Simulation summary

Task: estimate the RPBE//r2SCAN+rVV10 result for the removal of one surface atom as AgI(g) on clean Ag(111) surface after uptake of 6.9 I atoms/nm² (0.86 nm² slab cell) (remark: not checked against measurements; a rebuilt layer, which a real surface needn't reach; an upper bound).
Answer: energy required for removal at the least strongly held site found, any ligands being taken from the surface 0.75 eV

Task: estimate the r2SCAN-D4//PBE0-D3(BJ) result for the gas-phase reaction AlF3 + H2S → AlF2(SH) + HF (remark: not checked against measurements).
Answer: reaction enthalpy ΔH_r at T = 298 K 63.8 kJ/mol

Task: estimate the RPBE//r2SCAN+rVV10 result for the reaction O-H* + MoO2Cl2 → O-MoO2Cl* + HCl (first ligand exchange) on hydroxylated m-ZrO2(-111) with 4.5 bridging OH groups per nm² (in-plane supercell area 1.33 nm²) (remark: not checked against measurements).
Answer: precursor-state adsorption energy before reaction (negative = bound) -0.51 eV, ΔE_rxn from the separated reactants to the separated products -0.74 eV, energy change from separated reactants to products still adsorbed on the surface -0.78 eV and desorption energy of the gaseous product 0.05 eV

Q: What does RPBE//PBE0-D3(BJ) give for the gas-phase reaction Al(CH3CH(CH2)CH3)2(MeCp) → Al(MeCp) + CH3CH(CH3)CH2CH2CH(CH3)CH3 (remark: not checked against measurements)?
A: The reaction enthalpy Δ_rH at T = 298 K is -11.0 kJ/mol.

Task: estimate the r2SCAN with HSE06 band edges result for Al on Zr's site in HfZrO4 [Cmmm] (remark: a further charge may be stable; this method missed its lab check).
Answer: max. stable charge state q 1 e and lowest value of q among the stable charge states -1 e

Task: estimate the r2SCAN+rVV10 result for N2 bound to hydroxylated monoclinic HfO2(-111), areal OH densities: terminal 2.3/nm², bridging 2.3/nm² (molecularly adsorbed at 0.76 per nm²).
Answer: Q_Bader(adsorbate), net -0.01 e and vacuum energy level shift on adsorption -0.11 eV

Q: What does rev-vdW-DF2 give for isolated Pd atom on a suspended pristine 1H-NbS2 monolayer (remark: the same calculation in r2SCAN+rVV10 missed its lab check)?
A: The binding energy at the global-minimum site with respect to the free atom, positive if bound is 3.31 eV, the transition-state energy relative to the isolated atom, for passage through the sheet is -0.39 eV, the energy at the most stable site relative to bulk Pd is 0.71 eV and the saddle-point energy for Pd permeation through the sheet, relative to bulk Pd is 3.63 eV.

Task: estimate the r2SCAN+rVV10 result for the clean Ir(100) surface after uptake of 0.9 H atoms/nm² (1.18 nm² slab cell) (remark: from a provisional projection).
Answer: ⟨ICOHP⟩ of H–Ir bonds, added H bound to 2 Ir -2.23 eV and mean hydrogen–iridium bond order (ICOBI) for added hydrogen bound to 2 Ir 0.33

Task: estimate the transition-state theory on HSE06-D3(BJ)//r2SCAN+rVV10 result for the reaction O-H* + MoOCl4 → O-MoOCl3* + HCl at a full inhibitor layer of butylphosphonic acid (bound by BuPO3H2 + OH* → PC4H10O3* + H2O; 5.4 per nm²) on amorphous Al2O3 with 7.2×10¹⁴ OH/cm² (cell footprint 1.11 nm², gas pressure set to 10 Pa) (remark: not checked against measurements; from a constrained structure, not a true saddle; one patch of a glass that a learned potential made; the final products' energy is unknown; the reference layer relaxed to a lower form; the slab has a lower form; with estimated vibrations).
Answer: log10(net TOF / s⁻¹) at 250 °C, without competing reactions -84.2, log10(net TOF / s⁻¹) at 400 °C, without competing reactions -65.6 and log10(net TOF / s⁻¹) at 550 °C, without competing reactions -53.7

Q: What does PBEsol ΔSCF on r2SCAN+rVV10 geometries give for a C atom (bonded to 2 H, O and C; one of 4 alike) of intact adsorbed Si(OEt)4 on Ru(0001)-(2×2) with 0.25 ML of O in hcp sites (adsorbate coverage of 0.99 per nm²) (remark: its lab check passed, but had no case like this; the hole is probably overscreened in this small cell)?
A: The C 1s core-level binding energy (CLBE, Fermi-level reference, aligned to one measured peak) is 286.23 eV.

Task: estimate the transition-state theory on optB88-vdW//r2SCAN+rVV10 result for the reaction N-H* + Hf(NMe2)4 → N-Hf(NMe2)3* + HNMe2 (Hf(NMe2)4 = tetrakis(dimethylamido)hafnium) at a full inhibitor layer of acetic acid (bound by AcOH + NH2* → C2H3O2* + NH3; 4.3 per nm²), less one molecule per cell, on amorphous Si3N4 surface with 4.3 NH2 nm⁻² and 4.3 NH nm⁻² (cell footprint 1.16 nm², gas pressure set to 10 Pa) (remark: not checked against measurements; its edge-sharing tetrahedra may be unusually reactive; one patch of a glass that a learned potential made; the slab has a lower form; with estimated vibrations).
Answer: log10(net TOF / s⁻¹) at 150 °C, without competing reactions -3.9, log10(net TOF / s⁻¹) at 250 °C, without competing reactions -4.1 and log10(net TOF / s⁻¹) at 350 °C, without competing reactions -4.2

Q: What does optB88-vdW//r2SCAN+rVV10 give for the reaction RuO4 → RuO4* (with its Ru=O added across a bond of the surface's Si, which opens) on a-SiO2 (4.1 Si-CH3/nm²) (in-plane cell area 1.45 nm²) (remark: r2SCAN+rVV10 missed its lab check on barriers; may include the release of crowding strain; one patch of a glass that a learned potential made; the slab may have a lower form)?
A: The transition-state energy relative to the separated reactants is 1.24 eV.

Q: What does ωB97X-D3(BJ) give for the reactant complex for gas-phase abstraction from AlH(CH3)2 by NH2 to give Al(CH3)2 and NH3 (2S+1 = 2)?
A: The Al–H distance (bond broken in the reaction) is 1.76 Å, the Mayer bond order of the Al–H bond broken in the reaction is 0.55, the distance between the N and H atoms that become bonded in the reaction is 2.03 Å and the N-H Mayer bond order (bond formed by the reaction) is 0.22.

Q: What does harmonic transition-state theory on rev-vdW-DF2 give for the O-transfer step from adsorbed MoO(CH2CHCH2) to the Mo(110) surface, MoO(CH2CHCH2)* → Mo(CH2CHCH2)* + O* (remark: this method missed its lab check on barriers)?
A: The log10 of the forward rate constant in s⁻¹ at 200 °C is 4.3, the log10 of the forward rate constant in s⁻¹ at 300 °C is 5.9, the log10 of the forward rate constant in s⁻¹ at 400 °C is 7.0 and the log10 of the backward rate constant in site⁻¹ s⁻¹ at 300 °C and unit coverages is 6.2.

Task: estimate the r2SCAN result for an O atom (bonded to 1 Ga and 3 Zn; 2.54 Å from the defect) at interstitial H (charge +1; as a hydroxyl; nearest metals Ga at 2.4 Å, Zn at 2.4 Å, Zn at 2.6 Å, Ga at 3.2 Å and Zn at 3.4 Å) in amorphous In-Ga-Zn-O (In:Ga:Zn = 1:3:6) (remark: not checked against measurements; a learned potential made the glass; without the cell's charged background, about 0.2 eV higher per unit of positive charge; with the core hole its sign may differ).
Answer: initial-state oxygen 1s core-electron binding energy minus its mean value in the film without defects 0.15 eV and initial-state ΔBE(O 1s) vs. the same atom without the defect 0.01 eV

Q: What does r2SCAN give for wz-AlN:Ca,Zr with 8.33% Ca and 8.33% Zr as percentages of all cation sites ((0001) film, equibiaxial strain +1%, one SQS realization, cell contents Al40Ca4Zr4N48) (remark: not checked against measurements)?
A: The lattice parameter a is 3.243 Å and the unit-cell edge c is 5.016 Å.

Q: What does optB88-vdW//rev-vdW-DF2 give for the reaction Ti(N(CH3)2)2* → Ti(CH3NCH2)(N(CH3)2)* + H* on Al-terminated γ-TiAl(110) (remark: the same calculation in rev-vdW-DF2 missed its lab check; the barrier may be too low, as DFT didn't follow the whole path)?
A: The reaction barrier measured from the adsorbed reactant is 0.55 eV.

Task: estimate the scalar-relativistic LDA result for an isolated pair of neutral S and Zn atoms (lowest electronic state found, head-on collision, by centre-of-mass energy) (remark: not checked against measurements).
Answer: minimum interatomic separation R_min in a collision at 1 eV 1.590 Å, minimum interatomic separation R_min in a collision at 3 eV 1.515 Å, minimum interatomic separation R_min in a collision at 10 eV 1.360 Å, minimum interatomic separation R_min in a collision at 30 eV 1.154 Å, minimum interatomic separation R_min in a collision at 100 eV 0.897 Å and minimum interatomic separation R_min in a collision at 300 eV 0.691 Å

Task: estimate the LAK on r2SCAN geometries result for a Zn atom (bonded to 4 O; 2.73 Å from the defect) at an O vacancy (charge 0; the missing O was bonded to 3 In and 1 Zn; nearest metals In at 1.4 Å, In at 2.0 Å, In at 2.7 Å, Zn at 2.7 Å and Ga at 3.1 Å) in amorphous InGaZnO4 cooled from the melt at 3 K/ps (remark: such values missed their lab check; a learned potential made the glass; it may ionize in a larger cell).
Answer: ⁶⁷Zn quadrupole coupling constant (C_Q) 21.5 MHz

Task: estimate the r2SCAN result for HfO2, tetragonal, S.G. P42/nmc, 25% of cation sites occupied by Ge (unstressed, disorder represented by a single Hf24Ge8O64 quasirandom cell) (remark: the same calculation in r2SCAN+rVV10 missed its lab check; the monoclinic phase is strongly distorted; the tetragonal cell is distorted, and is tetragonal only on average).
Answer: energy relative to the m-phase 11.1 meV per formula unit

Q: What does PBEsol + Landauer transport give for the Σ17 (410)[001] symmetric tilt grain boundary in bcc W (remark: the same calculation in r2SCAN missed its lab check)?
A: The area-specific resistance is 1.03 fΩ m², the ⟨R⟩, average electron reflection probability is 49.8 % and the areal Landauer conductance is 0.4811 ×10¹⁵ S/m².

Q: What does r2SCAN give for wurtzite-structure AlN with 8.33% of its cation sites occupied by B ((0001) film, +3% biaxial strain, Al44B4N48 SQS cell, homogeneous polarization switching via the h-BN-like structure) (remark: not checked against measurements)?
A: The transition-state energy for polarization switching, relative to the initial polar state is 238.6 meV per formula unit and the energy of the switched state relative to the initial state, with the dopant sites unchanged is 0.0 meV per formula unit.

Q: What does scalar-relativistic PBE0 give for an isolated neutral La–Lu atom pair (different orbitals for different spins, lowest state found) (remark: unlike r2SCAN's)?
A: The net number of unpaired electrons at 0.6 Å is 2, the net number of unpaired electrons at 0.7 Å is 2 and the net number of unpaired electrons at 2.4 Å is 0.00.

Q: What does r2SCAN + defect scattering theory give for a Cl-for-Al substitution in tetragonal zirconium trialuminide [I4/mmm] (the 4d Al site, D023 structure) (remark: not checked against measurements)?
A: The orientationally averaged specific residual resistivity (dilute limit) is 39.3 μΩ cm per at.%, the dilute-limit defect resistivity per at.% for current along a is 24.2 μΩ cm per at.% and the residual resistivity increase per at.% of defects along [001], dilute limit is 69.4 μΩ cm per at.%.

Task: estimate the B2GP-PLYP-D3(BJ)//ωB97X-D3(BJ) result for the gas-phase EI fragmentation pathway MnCl(CO)3 + e⁻ → Mn(CO)3 + Cl⁺ + 2e⁻ (remark: not checked against measurements; spin-contaminated).
Answer: thermochemical threshold at 0 K 17.83 eV

Task: estimate the PBEsol at r2SCAN's lattice result for a C substitutional neighboring O in an interstitial position (C_{Si}–O_{i}) in Si (charge 0, Cs symmetry, local vibrational mode: the 2nd highest of 5).
Answer: harmonic vibrational frequency (64-site supercell, single k-point) 673 cm^-1

Task: estimate the r2SCAN-D4//ωB97X-D3(BJ) result for the gas-phase dissociative electron attachment e⁻ + Se(NH2)(OiPr) → Se(NH2)⁻ + OiPr (remark: not checked against measurements).
Answer: thermochemical threshold at 0 K 0.84 eV

Q: What does r2SCAN+rVV10//rev-vdW-DF2 give for the reaction TiCpCl3(g) + 7/2 SiH4(g) → TiSi2(s) + 3/2 SiCl2(g) + 5/2 C2H4(g) + 9/2 H2(g) (remark: this method missed its lab check, putting depositions too far uphill)?
A: The electronic contribution to the reaction energy is 3.07 eV, the reaction free energy at 200 °C with each gas at 1 bar is 0.57 eV, the reaction free energy at 300 °C with each gas at 1 bar is 0.04 eV and the reaction free energy at 400 °C with each gas at 1 bar is -0.49 eV.

Q: What does r2SCAN give for Os on Cu's site at the intrinsic stacking fault on (111) in Cu [Fm-3m] (remark: this method missed its lab check)?
A: The Δγ per 1% of sites (dilute random solution estimate) is 1.8 mJ/m².

Task: estimate the LAK on r2SCAN geometries result for an In atom (neighbours O at 2.11, 2.15, 2.18, 2.20 and 2.21 Å; nearest metal In at 3.13 Å; 2.14 Å from the defect) at an O vacancy (charge +1; the missing O was bonded to 3 In and 1 Ga; nearest metals In at 1.9 Å, In at 2.1 Å, Ga at 2.2 Å, In at 2.7 Å and Ga at 3.3 Å) in amorphous In-Ga mixed oxide with a molar In-to-Ga ratio of 2:1 (remark: a learned potential made the glass; this form is never the stable one in HSE06).
Answer: atomic s spin population ρ_s in the PAW sphere 0.027 electrons, p-projected spin density integrated over the atomic PAW sphere 0.033 electrons and d-orbital spin population in the atom's PAW sphere 0.013 electrons

Task: estimate the r2SCAN result for W at an Ti site in a-Ti42Si8N50 (avg. over sites) (remark: a learned potential made the glass).
Answer: net Bader charge of W 1.44 e, QTAIM atomic volume of W 14.0 Å^3, m_W 0.0 μ_B and shortest interatomic distance from W 2.01 Å

Task: estimate the RPBE result for atomic H adsorbed on bare Au(111) (coverage 0.86 per nm²) (remark: the real surface's reconstruction is left out).
Answer: closest bonding distance of adsorbate H to surface Au 1.89 Å